First-principles data

HSE06 hybrid DFT predicts that Ni on Al's site in wurtzite AlN (space group P63mc) (charge -1, spin 1, about Cs symmetry, nucleus: N with 3 Al at 1.83 to 1.86 Å and 1 Ni at 2.01 Å, 2.01 Å from the atom with the most spin, mean of 2 alike) has an isotropic part of the nitrogen-14 hyperfine tensor of 5.26 MHz, a ¹⁴N anisotropic hyperfine constant b (A∥ = a + 2b) of 1.58 MHz, a C_Q(¹⁴N) of 0.49 MHz, an asymmetry parameter η of 0.56, a Voronoi spin population of the atom of 0.057 electrons and a s-projected spin magnetization within the atom's PAW sphere of 0.004 electrons.